{"compound": "AlAu2Ti", "space_group": "No. 225", "method": "DFT (r2SCAN)", "mean density of states in a window of roughly ±0.4 eV centred on E_F [states/eV per atom]": 0.563}
{"compound": "ReSiTa", "space_group": "No. 157", "method": "DFT (PBEsol)", "mean density of states in a window of roughly ±0.4 eV centred on E_F [states/eV per atom]": 0.542}
{"compound": "Sc2Y3", "space_group": "No. 15", "method": "DFT (PBEsol)", "atomic volume [Å³/atom]": 28}
{"compound": "Be17Ta2", "space_group": "R-3m", "system": "neutral Be vacancy (10-fold site), 38-atom cell", "method": "DFT (r2SCAN)", "mean density of states in a window of roughly ±0.4 eV centred on E_F [states/eV per atom]": 0.183}
{"compound": "Ca5CoO6", "space_group": "C2/m", "system": "neutral Ca interstitial, 36-atom cell", "method": "DFT-LDA", "remark": "doubtful", "computed largest eigenvalue gap in the neighborhood of the Fermi level [eV]": 0.363}
{"compound": "Al2NP", "space_group": "No. 8", "system": "(010) facet, 3.5 Å thin film", "method": "hybrid DFT (HSE06)", "surface energy γ [J/m²]": 0.7}
{"compound": "TaNb3Co8", "space_group": "P3m1", "system": "neutral Co-on-Nb antisite (next to 12 Co, 3 Nb and 1 Ta), 36-atom cell", "method": "DFT (PBEsol)", "mean density of states in a window of roughly ±0.4 eV centred on E_F [states/eV per atom]": 1.402, "spin polarization near the Fermi level [%]": -11.63, "cell spin magnetic moment [Bohr magnetons]": 12.53, "largest local magnetic moment (spin contribution) [Bohr magnetons]": 1.075}
{"compound": "Sn3Ge2", "space_group": "Cm", "system": "neutral Sn vacancy (site 1 of 6), 30-atom cell", "method": "hybrid DFT (HSE06)", "mean density of states in a window of roughly ±0.4 eV centred on E_F [states/eV per atom]": 0.190}
{"compound": "Co5Fe6Ni", "system": "(10-10)-oriented slab, thickness ≈ 10 Å, indexed as {211} in the underlying cubic cell", "method": "hybrid DFT (HSE06)", "net spin moment [μ_B/atom]": 2.5}
{"compound": "B6C", "space_group": "No. 166", "system": "arsenic on the carbon site (AsC), on 1 of 8 sublattice sites", "method": "r2SCAN+D3(BJ)-ATM", "mean density of states in a window of roughly ±0.4 eV centred on E_F [states/eV per atom]": 0.145}
{"compound": "CrRh4Ti5", "space_group": "No. 123", "method": "DFT (PBEsol)", "atomic volume [Å³/atom]": 14}
{"compound": "CoFe2", "space_group": "No. 187", "method": "DFT (PBEsol)", "a [Å]": 2.426, "lattice parameter c [Å]": 11.57, "mass density [g/cm^3]": 9.602, "mean nearest-neighbour (NN) spacing [Å]": 2.373, "minimum nearest-neighbour distance [Å]": 2.362}